We ran optPBE-vdW on Pt substituting for Rh in NbRh3 (Pm-3m) (8.33% Pt) and found that its density of states within about 0.4 eV of the Fermi level is 0.630 states/eV per atom.